r2SCAN molecular dynamics run on SiO₂(101) (α-cristobalite), 4.9 nm⁻² single silanols + 2.5 nm⁻² added HCl, one impact of a neutral 25 eV Ar atom, incident along the normal, on a line that passes 1.64 Å from O 0.3 Å below the top and 1.97 Å from H at the top, slab at 0 K, depths below the host's highest atom, negative above it (remark: one trajectory, not a mean) finished: depth coordinate of the projectile at time 1.2 fs = -3.95 angstrom, depth coordinate of the projectile at time 7.1 fs = -3.30 angstrom, depth coordinate of the projectile at time 13 fs = -2.65 angstrom, depth coordinate of the projectile at time 18.9 fs = -2.00 angstrom, depth coordinate of the projectile at time 24.9 fs = -1.35 angstrom, depth coordinate of the projectile at time 30.8 fs = -0.71 angstrom
r2SCAN molecular dynamics run on fluorinated monoclinic HfO₂(1̄11) with 18.3 × 10¹⁴ F atoms/cm², one impact of a neutral 25 eV Ar atom, incident at 30° from the normal, on a line that passes 1.72 Å from F 1.0 Å above the top and 1.09 Å from Hf 0.5 Å below the top, slab at 0 K, depths below the host's highest atom, negative above it (remark: one trajectory, not a mean) finished: depth coordinate of the projectile at time 34.3 fs = -1.22 angstrom, depth coordinate of the projectile at time 40.3 fs = -1.06 angstrom, depth coordinate of the projectile at time 63.5 fs = -1.23 angstrom, depth coordinate of the projectile at time 95.8 fs = -2.11 angstrom, depth coordinate of the projectile at time 149.5 fs = -3.85 angstrom, depth coordinate of the projectile at time 185.5 fs = -5.04 angstrom